Computed values

Within PBEsol, Y2RuF2(100) (I4/mmm) (12.2 Å film) is found to have a computed band gap of 0.00 eV.
The (11-20) surface of BaVF6 (R-3) (7.4 Å film) was studied in HSE06, where its computed band gap equals 3.38 eV.
Measurements on Si0.5Ge0.5 (alloy, amorphous) find an optical gap of 1.43 eV (film, hydrogenated a-Si,Ge:H, about 50 at.% Ge, magnetron sputtered, Tauc plot). Within HSEsol, ordered Si0.5Ge0.5(010) (Fmmm) (14.3 Å film, hydrogen-capped) is found to have a computed band gap of 0.92 eV.
Within PBEsol, the (11-20) surface of SrLaCu2Sb2 (P-3m1) (6.6 Å film) is found to have a computed band gap of 0.00 eV.
Within HSE06, TiTa2Nb2C4 (Cm) is found to have a computed band gap of 0.00 eV.
Within HSE06, ordered Hf2Sn0.5Ge0.5(101) (P4/mcc) (4.2 Å film) is found to have a computed band gap of 0.00 eV.
NbNiSi2(100) (P4/nmm) (3.5 Å film) was studied in HSE06, where its computed band gap equals 0.00 eV.
Within HISS, the (10-11) surface of Ba2SeH2 (P-3m1) (17.3 Å film) is found to have a computed band gap of 2.93 eV.
Within optB88-vdW, CrMn2Ni(110) (P4/mmm) (4.1 Å film) (remark: doubtful) is found to have a computed band gap of 0.00 eV.
The (100) surface of Ca2Pd2Bi (C2/c) (14.6 Å film) was studied in HSE06, where its computed band gap equals 0.00 eV.
USbSe (P4/nmm) was studied in HSEsol, where its computed band gap equals 0.00 eV.
Within r2SCAN, NaGdSe2(11-20) (R-3m) (4.1 Å film) is found to have a computed band gap of 2.87 eV.
The (110) surface of V2MoPd (P4/mmm) (4.3 Å film) was studied in r2SCAN, where its computed band gap equals 0.00 eV.
Pd3Al(101) (I4/mcm) (4.4 Å film) was studied in HSE06, where its computed band gap equals 0.00 eV.
Ti8Zn(110) (I4/mmm) (12.2 Å film) was studied in r2SCAN, where its computed band gap equals 0.00 eV.
Within HISS, SnZn2Sb2 (I4cm) is found to have a computed band gap of 0.00 eV.
Within rev-vdW-DF2, Ti2Nb5Mo (I4/mmm) is found to have a computed band gap of 0.00 eV.
GaB3N3P (P3m1) was studied in HSE12s, where its computed band gap equals 1.41 eV.
Within PBEsol, BaCaGa(101) (P4/nmm) (4.3 Å film) is found to have a computed band gap of 0.00 eV.
Within HSEsol, HfWS4(100) (P2_1) (11.3 Å film) (remark: doubtful: the gap is so narrow that the bands may be crossed or inverted) is found to have a computed band gap of 0.08 eV.
Within AM05, Ca3Bi3As2PSe3 (Cm) is found to have a computed band gap of 1.08 eV.
The (001) surface of Mg2Y (I41/amd) (6.9 Å film) was studied in HSE06, where its computed band gap equals 0.00 eV.
Within HISS+SOC, TiNbPdZn(110) (P4mm) (4.0 Å film) is found to have a computed band gap of 0.00 eV.
The (100) surface of Zr2Co2Sn (Cmmm) (7.8 Å film) was studied in HSE06, where its computed band gap equals 0.00 eV.
Within MS2, IrBiS (P213) is found to have a computed band gap of 0.94 eV.
As measured, Bi2GeO5 (orthorhombic, Cmc21) has an optical gap of 3.35 eV (powder, nanostructure, from absorption edge near 370 nm, nanosheet microflowers, UV-vis diffuse reflectance). Bi2GeO5 (Cmc2_1) was studied in GW (G0W0@r²SCAN), where its computed band gap equals 3.71 eV.
Within DD-RSH-CAM, CsNa2AgO2 (Fmmm) is found to have a computed band gap of 4.43 eV.
Within r²SCAN+SOC, V4InC2As(11-20) (P-6m2) (7.6 Å film) is found to have a computed band gap of 0.00 eV.
IrGaGe2(001) (Cmcm) (11.7 Å film) was studied in HSE06, where its computed band gap equals 0.00 eV.
Within rev-vdW-DF2, FeAlGe (P4/nmm) is found to have a computed band gap of 0.00 eV.
MgZn2Al2 (I4/mmm) was studied in PBEsol, where its computed band gap equals 0.00 eV.
Within BEEF-vdW, Sc2SbTe(110) (P4/mmm) (14.5 Å film) is found to have a computed band gap of 0.00 eV.